DFT results

1. As2Ga3N (No. 44): DFT-PBEsol mean density of states in a window of roughly ±0.2 eV centred on E_F 0.039 states/eV per atom
2. ordered In0.75Ga0.25As (No. 139), +1.6% biaxial strain in the (001) plane, other dimensions held: DFT-PBEsol mean density of states in a window of roughly ±0.2 eV centred on E_F 0.567 states/eV per atom, ΔE vs. the undeformed cell 6.105 meV/atom, mean biaxial stress (tension positive) 2.721 GPa
3. Ca2MgPt4Ge3 (P-4m2), -2% biaxial strain in the (110) plane: AM05 mean density of states in a window of roughly ±0.2 eV centred on E_F 0.498 states/eV per atom
4. CoNi3Pt3 (No. 44): DFT-r2SCAN mean density of states in a window of roughly ±0.2 eV centred on E_F 0.920 states/eV per atom, spin polarization ratio near the Fermi energy -64.61 %, largest atomic spin magnetic moment 2.100 Bohr magnetons
5. Ti3Cu2Al (P4/mmm): LDA (VWN) mean density of states in a window of roughly ±0.2 eV centred on E_F 1.034 states/eV per atom
6. Au4Cu3In (No. 139), +2.4% uniaxial strain along [100]: DFT-r2SCAN mean density of states in a window of roughly ±0.2 eV centred on E_F 0.308 states/eV per atom, tension-positive uniaxial stress 0.463 GPa
7. C2Si3 (No. 119): DFT-r2SCAN mean density of states in a window of roughly ±0.2 eV centred on E_F 0.392 states/eV per atom
8. AlGeLaPt (No. 63), +2% uniaxial strain along [010], other dimensions held: TM mean density of states in a window of roughly ±0.2 eV centred on E_F 0.619 states/eV per atom
9. CoHgNi2 (No. 123), on the lattice of CoNi2Zn: DFT-r2SCAN mean density of states in a window of roughly ±0.2 eV centred on E_F 0.678 states/eV per atom, average electron speed at the Fermi level 3.623 10⁵ m/s, spin polarization ratio near the Fermi energy -63.54 %, G_Hill 109.3 GPa, Young's modulus (Voigt–Reuss–Hill average) 297.8 GPa, single-crystal elastic constant C11 624.3 GPa
10. Ni2Pd2Pt3 (No. 107): r2SCAN-L mean density of states in a window of roughly ±0.2 eV centred on E_F 1.443 states/eV per atom, spin polarization ratio near the Fermi energy -22.03 %, largest atomic spin magnetic moment 0.757 Bohr magnetons
11. W (No. 139): DFT-HSE06 mean density of states in a window of roughly ±0.2 eV centred on E_F 0.464 states/eV per atom, average electron speed at the Fermi level 9.304 10⁵ m/s
12. CoFeIr2 (No. 59): WC mean density of states in a window of roughly ±0.2 eV centred on E_F 1.268 states/eV per atom, spin polarization ratio near the Fermi energy 25.28 %, largest atomic spin magnetic moment 1.851 Bohr magnetons
13. LaAuCu2 (Cmcm): BLYP mean density of states in a window of roughly ±0.2 eV centred on E_F 0.557 states/eV per atom, energy relative to the Amm2 phase 8.01 meV/atom
14. Co2Si2V (No. 139), on the lattice of Co2ZrSi2: DFT-PBEsol mean density of states in a window of roughly ±0.2 eV centred on E_F 0.981 states/eV per atom, spin polarization ratio near the Fermi energy 34.27 %, G_Hill 54.54 GPa, Young's modulus (Voigt–Reuss–Hill average) 140.0 GPa, single-crystal elastic constant C11 168.2 GPa, single-crystal elastic constant C12 24.52 GPa
15. ordered Pd2In0.5Ga2.5 (No. 8): vdW-DF mean density of states in a window of roughly ±0.2 eV centred on E_F 0.289 states/eV per atom
16. Sc4CoCu2Ga (R-3m), +2.4% biaxial strain in the (10-10) plane, other dimensions held: DFT-PBEsol mean density of states in a window of roughly ±0.2 eV centred on E_F 0.641 states/eV per atom, ΔE vs. the undeformed cell 13.18 meV/atom, mean biaxial stress (tension positive) 5.048 GPa